First-principles data

Ga2AsSb(001) covered by TiNi was studied in r2SCAN with HSE06 band edges (remark: this method failed its lab check), where its E_c − E_F at the interface equals 0.13 eV and its E_F − E_v at the interface equals 0.28 eV.

Within a dielectric-dependent hybrid with spin–orbit coupling, LaAl0.5Lu0.5O3/PbHf0.75Ti0.25O3 on LaAl0.5Lu0.5O3(001) (remark: this method failed a lab check: barrier for electrons) is found to have a conduction band offset (second layer relative to the first layer) of -2.857 eV.

P63/mmc Cd(10-11) on C2/c Cu6Sn5(110) was studied in r2SCAN+rVV10, where its work of separation W_sep equals 1.64 J/m2, its shortest nearest-neighbor distance across the interface equals 2.58 Å and its work function difference (film minus the substrate) equals -0.23 eV.

a crystalline HfNbC2 gate on a-Al2O3 was studied in r2SCAN with HSE06 band edges (remark: a learned potential made the glass; doubtful), where its E_F − E_v at the interface equals 4.443 eV.

a film of Pb(001) on V-ended V2AlC(0001) was studied in r2SCAN+rVV10, where its work of separation W_sep equals 2.59 J/m2, its work of adhesion (capped at twice the metal surface energy) equals 0.93 J/m2, its contact angle equals 0 ° and its equilibrium interfacial distance d_0 equals 2.35 Å.

Within r2SCAN+rVV10, a film of t-ZrO2(101) on Pd(111) (remark: it rests on a soft mode; an idealized interface; this method failed its lab check) is found to have a relaxed-ion inverse interface capacitance of 0.7 m²/F and a relaxed-ion interfacial contribution to the equivalent oxide thickness of 0.2 Å.

Within r2SCAN+rVV10, a film of Ru2Si(010) on TiNiSn(110) (remark: this method failed a lab check: work of separation) is found to have a work of separation W_sep of 4.14 J/m2.

largely disordered NiY on amorphous Al2O3 with 2 O/nm² between them was studied in r2SCAN with HSE06 band edges (remark: a learned potential made the glass; doubtful), where its E_F − E_v at the interface equals 4.96 eV.

Cmcm HfSi2(021) on I4/m Nb5Se4(110) was studied in r2SCAN+rVV10, where its work of separation W_sep equals 1.20 J/m2, its shortest nearest-neighbor distance across the interface equals 2.49 Å and its work function difference (film minus the substrate) equals 1.12 eV.

Within r2SCAN+rVV10, a film of Y2Ge2O7(100) on ZrSiO4(100) is found to have a work of separation W_sep of 1.36 J/m2, a shortest nearest-neighbor distance across the interface of 1.97 Å and a potential step due to the interface dipole of -0.28 eV.

Within r2SCAN+rVV10, C2/m NbAs2(20-1) on P63/mmc InGaO3(10-12) (remark: this method failed a lab check: work of separation) is found to have a work of separation W_sep of 1.94 J/m2.

Within r2SCAN with HSE06 band edges, GaP(001) covered by Ta3Sn (remark: this method failed its lab check) is found to have an E_c − E_F at the interface of 0.99 eV and an E_F − E_v at the interface of 1.25 eV.

Within r2SCAN+rVV10 with HSE06 band edges, the LaRh(111)/RuGa2(111) interface (remark: this method failed a lab check: a barrier's change between two metals on one substrate) is found to have an E_c − E_F at the interface of 0.87 eV and an E_F − E_v at the interface of -0.28 eV.

Within r2SCAN with HSE06 band edges, SiGe(110) covered by BaSi is found to have an E_c − E_F at the interface of 0.69 eV and an E_F − E_v at the interface of 0.35 eV.

a film of Au(111) on Y2Si2O7(110) was studied in r2SCAN+rVV10 with HSE06 band edges, where its E_c − E_F at the interface equals 3.51 eV.

a CoRu gate on a-ZrO2 was studied in r2SCAN with HSE06 band edges (remark: a learned potential made the glass; doubtful), where its E_F − E_v at the interface equals 3.394 eV.